Within PET-OMat-S+D3(BJ) (machine-learned potential), Ag1 Au1 Cs2 P2 Rb2 (space group C2) (+1.2% shear strain between [010] and [100]) is found to have an energy relative to the unstrained cell of 0.038 meV/atom and a shear stress of 0.040 GPa.

ordered Sc0.75In0.25N (space group Pm-3m) (-1% biaxial strain in the (001) plane) was studied in PBEsol, where its energy relative to the unstrained cell equals 3.297 meV/atom and its mean in-plane stress, positive in tension equals -4.419 GPa.

Ag3 F7 Hf1 (space group Cm) (+2.4% uniaxial strain along [100], other dimensions held) was studied in SevenNet-0 (machine-learned potential), where its energy relative to the unstrained cell equals 1.358 meV/atom and its uniaxial stress, positive in tension equals 1.107 GPa.

Within MACE-MPA-0 (machine-learned potential), Co2 Fe1 Sn1 (space group P4/mmm) (+0.8% biaxial strain in the (001) plane) is found to have an energy relative to the unstrained cell of 0.818 meV/atom and a mean in-plane stress, positive in tension of 1.246 GPa.

Mo1 Rh8 (space group I4/mmm) (-1% biaxial strain in the (001) plane) was studied in PET-OMAD-S (machine-learned potential), where its energy relative to the unstrained cell equals 4.104 meV/atom and its mean in-plane stress, positive in tension equals -4.848 GPa.

Within PET-OMAD-S (machine-learned potential), D0a NbNi3 (-3% uniaxial strain along [100], other dimensions held) is found to have an energy relative to the unstrained cell of 13.19 meV/atom and a uniaxial stress, positive in tension of -12.31 GPa.

Pb7 Se8 Sn1 (space group Fm-3m) (-1% biaxial strain in the (001) plane) was studied in PBEsol, where its energy relative to the unstrained cell equals 2.805 meV/atom and its mean in-plane stress, positive in tension equals -1.599 GPa.

Within r2SCAN, ordered PbGe0.75Sn0.25 (space group Cmm2) (+3% biaxial strain in the (100) plane) (remark: doubtful) is found to have an energy relative to the unstrained cell of 8.881 meV/atom.